- Mg2ScCr3S8 [R-3m]: DFT-r2SCAN E_f -1.43 eV atom⁻¹
- tetragonal Cu2CaAs2 [I4/mmm]: DFT-r2SCAN E_f -0.56 eV atom⁻¹
- cubic Ga4SmCa [F-43m]: DFT-r2SCAN E_f -0.55 eV atom⁻¹
- Fe2Ni3 [I4/mmm]: DFT-r2SCAN E_f -0.08 eV atom⁻¹
- CaZrV2O8 [I-4m2]: r²SCAN+rVV10 E_f -3.10 eV atom⁻¹
- monoclinic AlCu2S3 [Cc]: DFT-r2SCAN E_f -0.75 eV atom⁻¹
- SrPbO2 [P21/c]: r²SCAN+rVV10 E_f -2.12 eV atom⁻¹
- Mg3SeS2 [C2/c]: r²SCANh E_f -1.63 eV atom⁻¹
- orthorhombic Y5As4S [Immm]: DFT-r2SCAN E_f -1.94 eV atom⁻¹
- ScNi2In [Fm-3m]: DFT-r2SCAN E_f -0.46 eV atom⁻¹
- YIn3S6 [P21/m]: HSE06+D3 E_f -1.15 eV atom⁻¹
- Sc2GeO5 [C2/c]: r²SCAN+rVV10 E_f -3.12 eV atom⁻¹
- AlZr6N4 [Cmcm]: r²SCAN+rVV10 E_f -1.57 eV atom⁻¹
- Hf2TcAl [P4/mmm]: DFT-r2SCAN E_f -0.56 eV atom⁻¹
- monoclinic ScNdI3 [C2/m]: r²SCAN+rVV10 E_f -1.24 eV atom⁻¹
- SiSb [C2/m]: r²SCAN+D4 E_f 0.10 eV atom⁻¹
- monoclinic RuMg8 [C2/m]: DFT-r2SCAN E_f 0.04 eV atom⁻¹
- orthorhombic Ga2Fe3Mn3 [Pmmm]: DFT-r2SCAN E_f -0.11 eV atom⁻¹
- Rb2TeO3 [C2/m]: DFT-r2SCAN E_f -1.60 eV atom⁻¹
- cubic In4GeS4 [Pa-3]: r²SCAN+rVV10 E_f -0.64 eV atom⁻¹
- monoclinic Zr8C3N2 [C2/m]: DFT-r2SCAN E_f -1.14 eV atom⁻¹
- monoclinic AlCuTeS [Cc]: r²SCAN+rVV10 E_f -0.64 eV atom⁻¹
- monoclinic IrTaTi4 [C2/m]: DFT-r2SCAN E_f -0.39 eV atom⁻¹
- orthorhombic SnTi2CaO6 [Amm2]: r²SCAN+rVV10 E_f -3.02 eV atom⁻¹